| Compound | System | Theory | Remark | Result |
|---|---|---|---|---|
| surface-bound CHC on the Al-terminated (001) plane of theta-phase CuAl₂ | lateral cell area: 1.46 nm² | rev-vdW-DF2 | not checked against measurements | integral formation energy per adsorbate at 0.7 nm⁻², CH₄(g)/H₂(g) references 3.32 eV |
| amorphous MoO₃ surface bearing 4.1 OH groups per square nanometer, a model of the native oxide on Mo metal | reaction O-H* + Ru(tmm)(CO)3 → O-Ru(CO)3(tmm·H)* (Ru(tmm)(CO)3 = tricarbonyl(trimethylenemethane)ruthenium) at a full inhibitor layer of (dimethylamino)trimethylsilane (bound by SiMe3(NMe2) + H* → SiC3H9* + C2H7N; 2.7 per nm²), less one molecule per cell,, surface cell area 1.46 nm², p = 10 Pa | transition-state theory on rev-vdW-DF2//r2SCAN+rVV10 | not checked against measurements; a structure isn't fully relaxed; from a constrained structure, not a true saddle; one patch of a glass that a learned potential made; the product can fall back, so it assumes a further step that takes 1 s; with estimated vibrations | log10 of the site-normalized net reaction rate in s⁻¹ at 150 °C, with competing channels neglected -5.6; log10 of the site-normalized net reaction rate in s⁻¹ at 250 °C, with competing channels neglected -7.1; log10 of the site-normalized net reaction rate in s⁻¹ at 350 °C, with competing channels neglected -8.1 |
| bare Ru(0001) | bis(ethylcyclopentadienyl)ruthenium adsorbed on a full inhibitor layer of ethanethiol (bound by EtSH → C2H5S* + ½ H2; 6.3 per nm²), less one molecule per cell,, 1.57 nm² cell | r2SCAN+rVV10 | - | minimum Ru(molecule)–H(inhibitor) distance 3.10 Å; vertical distance of the precursor's Ru above the undisturbed layer's highest heavy atom 3.0 Å; adsorbate net charge from Bader analysis 0.01 e |
| wurtzite-phase AlN (0001) layer between two grounded Ti-terminated TiB₂ (0001) contacts | idealized single-domain stack with sharp interfaces, film of 8 cation planes, its in-plane lattice imposed on TiB₂ (AlB₂ prototype) | LDA on r2SCAN+rVV10 geometries | the same calculation in r2SCAN+rVV10 missed its lab check; includes any change in the interface's bonding | n-type Schottky barrier for P away from the electrode relative to P toward it -1.84 eV |